Computed values

With r²SCAN+rVV10, we obtain for one Se atom on free-standing monolayer h-BN with a four-atom hole (one N and its three neighbours) (remark: r2SCAN+rVV10 missed the one such barrier measured; bonds of the sheet break open; the top is no saddle, but the path's highest minimum; only between two bound sites, not for getting free; leaving the opening costs more) an energy barrier for passing through the sheet from the landing site of 0.00 eV and a permeation barrier from the most stable adsorption site of 0.03 eV.
Calculations on lone strontium atom on a free-standing one-layer 1T-PtS2 membrane with one missing S atom in the top face with r²SCAN+rVV10 (remark: not checked against measurements; assumes that the spin changes freely) yield an Ea for penetration of the sheet from above, from the landing site of 3.09 eV and an energy barrier for penetration through the sheet from below, measured from the landing site of 2.96 eV.
With RPBE on r²SCAN+rVV10 geometries, we obtain for single Cs adatom on a free-standing pristine InSe monolayer (remark: not checked against measurements) an energy barrier for passing through the monolayer from the landing site of 2.94 eV.
Calculations on Pb single atom on defective free-standing 1H-WSe2 monolayer with a four-atom vacancy (1 W + 3 neighbouring Se) cut from the upper side with RPBE on r²SCAN+rVV10 geometries (remark: not checked against measurements; leaving the opening costs more) yield an Ea for penetration of the sheet from above, from the landing site of 1.18 eV, an energy barrier for penetration through the sheet from below, measured from the landing site of 1.19 eV and an energy barrier for passing through the monolayer from its lowest-energy site of 1.22 eV.
With HSE06-D3(BJ) on r²SCAN+rVV10 geometries, we obtain for a lone H atom on free-standing graphene with a 90°-rotated C-C bond (Stone-Wales defect) (remark: r2SCAN+rVV10 missed the one such barrier measured; bonds of the sheet break open; the atom probably desorbs more easily than it passes; partly strain, at r2SCAN+rVV10's lattice constant) an energy barrier for passing through the sheet from the landing site of 2.99 eV.
With rev-vdW-DF2 on r²SCAN+rVV10 geometries, we obtain for one V atom on free-standing monolayer 1H-MoSe2 with a vacancy of one Mo and all its six Se neighbours (remark: not checked against measurements; the top is a crossing of two electronic states; the empty opening is metastable; a trap on the path costs more to leave; leaving the opening costs more; this method shows no barrier at that structure) an energy barrier for passing through the monolayer from the landing site of -0.06 eV.
With RPBE-D3(0) on r²SCAN+rVV10 geometries, we obtain for one Se atom on free-standing graphene with a six-atom hole (one ring) whose 6 rim atoms each carry one H (remark: r2SCAN+rVV10 missed the one such barrier measured; the atom probably desorbs more easily than it passes; partly strain, at r2SCAN+rVV10's lattice constant) an energy barrier for passing through the sheet from the landing site of 1.02 eV.
Calculations on single Zr adatom on a free-standing pristine GaSe monolayer with rev-vdW-DF2 on r²SCAN+rVV10 geometries (remark: not checked against measurements; the atom pulls one of the sheet's from its place) yield an energy barrier for passing through the monolayer from the landing site of 2.23 eV.
With rev-vdW-DF2 on r²SCAN+rVV10 geometries, we obtain for one H atom on a free-standing trigonal-prismatic (1H) MoS2 monolayer with one upper-plane S atom exchanged for O (remark: r2SCAN+rVV10 missed the one such barrier measured; the atom probably desorbs more easily than it passes; partly strain, at r2SCAN+rVV10's lattice constant) a permeation barrier from above, referenced to the landing site of 1.38 eV and a penetration barrier from the landing site, approaching from below of 0.93 eV.
With RPBE-D3(0) on r²SCAN+rVV10 geometries, we obtain for a single O atom on free-standing single-layer 1H-MoS2 with a monovacancy in the upper S plane (remark: r2SCAN+rVV10 missed the one such barrier measured; bonds of the sheet break open; the guest pulls one of the sheet's atoms from its place; assumes that the spin changes freely; partly strain, at r2SCAN+rVV10's lattice constant) a permeation barrier from above, referenced to the landing site of 6.14 eV and a penetration barrier from the landing site, approaching from below of 2.95 eV.
With r²SCAN+rVV10, we obtain for a single Cl atom on free-standing monolayer 1H-MoS2 with two S vacancies, one per face, as close together as possible (remark: r2SCAN+rVV10 missed the one such barrier measured; bonds of the sheet break open) an energy barrier for passing through the sheet from the landing site of 3.31 eV, an energy at the permeation saddle point (free-atom limit taken as zero) of -0.44 eV, a permeation transition-state energy relative to ½ Cl2 of 0.85 eV and an energy at the highest point of the path through the sheet, relative to an adatom on the pristine sheet of 0.39 eV.
Calculations on one Sr atom on free-standing monolayer 1H-MoSe2 with two Se vacancies, one in each face and as close as they can be with RPBE on r²SCAN+rVV10 geometries (remark: not checked against measurements; assumes that the spin changes freely) yield an energy barrier for passing through the monolayer from the landing site of 4.67 eV.
With HSE06+rVV10 on r²SCAN+rVV10 geometries, we obtain for one Re atom on free-standing monolayer 1T-TiS2 with one S vacancy in the upper face (remark: not checked against measurements; a trap on the path costs more to leave) an Ea for penetration of the sheet from above, from the landing site of 0.30 eV and an energy barrier for penetration through the sheet from below, measured from the landing site of 0.62 eV.
With HSE06+rVV10 on r²SCAN+rVV10 geometries, we obtain for Ca single atom on a free-standing 1H-WSe2 monolayer with a single O-for-Se substitution in the top Se layer (remark: not checked against measurements; assumes that the spin changes freely) an Ea for penetration of the sheet from above, from the landing site of 4.50 eV and an energy barrier for penetration through the sheet from below, measured from the landing site of 3.51 eV.
Calculations on Nb adatom on a free-standing 1T-HfS2 monolayer with a nearest-neighbour S divacancy across the layer, one vacancy in the top and one in the bottom face with rev-vdW-DF2 on r²SCAN+rVV10 geometries (remark: not checked against measurements) yield an energy barrier for passing through the monolayer from the landing site of 1.76 eV.
With r²SCAN+rVV10, we obtain for one Cl atom on free-standing graphene with a divacancy whose 4 rim atoms are replaced by O (remark: r2SCAN+rVV10 missed the one such barrier measured; bonds of the sheet break open; the atom probably desorbs more easily than it passes) an energy barrier for passing through the sheet from the landing site of 2.68 eV.
With RPBE on r²SCAN+rVV10 geometries, we obtain for lone Na adatom on a suspended 1H-MoS2 sheet, one layer thick, strained 4% in biaxial tension, with two nearest S vacancies on opposite surfaces (remark: not checked against measurements; the highest hop lies on one face, not in the crossing) an energy barrier for passing through the monolayer from the landing site of 3.35 eV.
With HSE06+rVV10 on r²SCAN+rVV10 geometries, we obtain for one Cd atom on free-standing monolayer 1H-WS2 with a vacancy of one W and three of its S neighbours (cut from the upper face) (remark: not checked against measurements; leaving the opening costs more) an Ea for penetration of the sheet from above, from the landing site of 0.47 eV and an energy barrier for penetration through the sheet from below, measured from the landing site of 0.48 eV.
With rev-vdW-DF2 on r²SCAN+rVV10 geometries, we obtain for a single K atom on free-standing 1H-MoS2 monolayer with a double O_S substitution at one S column (remark: not checked against measurements) an energy barrier for passing through the monolayer from the landing site of 9.26 eV.
With RPBE on r²SCAN+rVV10 geometries, we obtain for one Cd atom on free-standing monolayer 1H-MoSe2 with two Se vacancies, one in each face and as close as they can be (remark: not checked against measurements; assumes that the spin changes freely) an energy barrier for passing through the monolayer from the landing site of 2.51 eV.
Calculations on one Cr atom on free-standing pristine monolayer 1H-WSe2, at 6% biaxial tension with rev-vdW-DF2 on r²SCAN+rVV10 geometries (remark: not checked against measurements; the top is a crossing of two electronic states; a trap on the path costs more to leave) yield an energy barrier for passing through the monolayer from the landing site of 0.40 eV.
Calculations on lone niobium atom on a free-standing one-layer 1H-WSe2 membrane with a top-side Se vacancy dimer with RPBE on r²SCAN+rVV10 geometries (remark: not checked against measurements; the top is a crossing of two electronic states; from below, a trap on the path costs more to leave; leaving the opening costs more; this method shows no barrier at that structure) yield an energy barrier for penetration through the sheet from below, measured from the landing site of -0.01 eV.
With HSE06+rVV10 on r²SCAN+rVV10 geometries, we obtain for Nb adatom on free-standing 1H-WS2 monolayer with a WS_6 vacancy, one W removed with all six nearest S (remark: not checked against measurements; the empty opening is metastable; leaving the opening costs more) an energy barrier for passing through the monolayer from the landing site of 0.22 eV.
Calculations on single scandium adatom on suspended monolayer HfS2 (1T polytype) without defects with HSE06+rVV10 on r²SCAN+rVV10 geometries (remark: not checked against measurements; assumes that the spin changes freely) yield an energy barrier for passing through the monolayer from the landing site of 3.27 eV.